When the reaction N-H* + HfCl4 → N-HfCl3* + HCl at a full inhibitor layer of butanethiol (bound by BuSH + NH2* → C4H9S* + NH3; 3.4 per nm²), less one molecule per cell, on Si(100)(2×1) saturated with one NH2/H pair per dimer (all NH2 on one side of the row) (1.18 nm² supercell, gas pressure 10 Pa) is calculated with transition-state theory on ωB97M-V//r²SCAN+rVV10 (remark: not checked against measurements; from a constrained structure, not a true saddle; with estimated vibrations), the activation energy for reaction out of the adsorbed state from the Arrhenius equation at 250 °C is 1.63 eV, the log10 of the rate constant from the adsorbed state in s⁻¹ at 250 °C is -1.4, the log10(k_rev/s⁻¹) at 250 °C is 10.5 and the log10 of the reaction probability at 250 °C is -4.5. We ran r²SCAN+rVV10 on the reaction Ru(tmm)(CO)3 → Ru(CO)3* + tmm* (Ru(tmm)(CO)3 = tricarbonyl(trimethylenemethane)ruthenium) at a full inhibitor layer of 1,3-diisopropylimidazol-2-ylidene (bound by IiPr → IiPr*; 1.3 per nm²) on clean Cu(111) (A = 1.48 nm² per cell) (remark: not checked against measurements) and found that its ΔE_r for forming the adsorbed products from the non-interacting reactants is -0.73 eV. When the reaction C2H5S* + H2O → EtSH + OH* at a full inhibitor layer of ethanethiol (bound by EtSH → C2H5S* + ½ H2; 6.1 per nm²) on bare W(110) (1.48 nm² cell) is calculated with r²SCAN+rVV10, the atoms-in-molecules (AIM) charge of the reacting S atom at the transition state is -0.55 e, the atoms-in-molecules (AIM) charge of the reacting O atom at the transition state is -1.22 e and the atoms-in-molecules (AIM) charge of the reacting H atom at the transition state is 0.42 e. When (1-ethyl-1,4-cyclohexadiene)(ethylbenzene)ruthenium adsorbed on bare amorphous HfO2 (1.19 nm² cell) is calculated with transition-state theory on optB88-vdW//r²SCAN+rVV10 (remark: not checked against measurements; one patch of a glass that a learned potential made), the Arrhenius activation energy for molecular desorption (250 °C) is 1.61 eV, the common logarithm of k_des in s⁻¹ for the molecularly adsorbed species leaving intact at 150 °C is -0.7, the common logarithm of k_des in s⁻¹ for the molecularly adsorbed species leaving intact at 250 °C is 3.0, the common logarithm of k_des in s⁻¹ for the molecularly adsorbed species leaving intact at 350 °C is 5.5 and the common logarithm of k_des in s⁻¹ for the molecularly adsorbed species leaving intact at 450 °C is 7.3. We ran ωB97M-V//r²SCAN+rVV10 on the reaction O-H* + HfCl4 → O-HfCl3* + HCl at a full inhibitor layer of (dimethylamino)dimethyl(3,3,3-trifluoropropyl)silane (bound by SiMe2(C2H4CF3)(NMe2) + H* → SiC5H10F3* + C2H7N; 2.1 per nm²) on a-SiO2 with a surface OH coverage of 4.1 per nm² (A = 1.45 nm² per cell) (remark: not checked against measurements; one patch of a glass that a learned potential made; the slab has a lower form) and found that its E_TS relative to the separated reactants is 0.13 eV, its activation barrier relative to the adsorbed state is 0.95 eV, its ΔE_TS, inhibited minus uninhibited surface, each at its best site is 0.85 eV, its ΔE_r for forming the adsorbed products from the non-interacting reactants is -0.19 eV and its energy of the separated products relative to the separated reactants is 0.02 eV. When MoCl5 adsorbed on a full inhibitor layer of p-toluidine (bound by toluidine → C7H8N* + ½ H2; 5.6 per nm²) on bare TiN(100) (1.78 nm² cell) is calculated with transition-state theory on rev-vdW-DF2//r²SCAN+rVV10 (remark: not checked against measurements; the adsorbed precursor is ionized, so this holds only at about one per cell; with estimated vibrations), the Arrhenius activation energy for molecular desorption (400 °C) is 0.86 eV, the common logarithm of k_des in s⁻¹ for the molecularly adsorbed species leaving intact at 250 °C is 8.5, the common logarithm of k_des in s⁻¹ for the molecularly adsorbed species leaving intact at 400 °C is 10.4 and the common logarithm of k_des in s⁻¹ for the molecularly adsorbed species leaving intact at 550 °C is 11.5. We ran transition-state theory on r²SCAN+rVV10 on the reaction [C5H14NSi]* + Ru(EtCp)2 → EtCp* + [C5H14NSi]Ru(EtCp)* (Ru(EtCp)2 = bis(ethylcyclopentadienyl)ruthenium) at a full inhibitor layer of (dimethylamino)trimethylsilane (bound by SiMe3(NMe2) → SiC5H14N* + ½ H2; 1.9 per nm²) on clean Ru(0001) (1.57 nm² supercell, gas pressure 10 Pa) (remark: not checked against measurements; from a constrained structure, not a true saddle; with estimated vibrations) and found that its log10 of the rate constant from the adsorbed state in s⁻¹ at 250 °C is -32.6. When the reaction [C2H5O]* + Hf(NMe2)4 → NMe2* + [C2H5O]Hf(NMe2)3 (Hf(NMe2)4 = tetrakis(dimethylamido)hafnium) at a full inhibitor layer of ethanol (bound by EtOH + OH* → C2H5O* + H2O; 5.7 per nm²), less one molecule per cell, on wurtzite CoO(0001) with 5.7 bridging OH per nm² (a model of cobalt's native oxide) (1.40 nm² cell) is calculated with HSE06-D3(BJ)//r²SCAN+rVV10 (remark: not checked against measurements; other bonds change too), the energy of the separated products relative to the separated reactants is 0.19 eV. When bis(ethylcyclopentadienyl)ruthenium adsorbed on a full inhibitor layer of (dimethylamino)trimethylsilane (bound by SiMe3(NMe2) + H* → SiC3H9* + C2H7N; 2.7 per nm²) on amorphous MoO3 with 4.1 × 10¹⁴ OH/cm² (model of Mo native oxide) (1.46 nm² supercell, gas pressure 10 Pa) is calculated with transition-state theory on optB88-vdW//r²SCAN+rVV10 (remark: not checked against measurements; one patch of a glass that a learned potential made; with estimated vibrations), the log10(θ) at adsorption-desorption equilibrium for the intact molecule, 250 °C, reactions ignored is -5.4.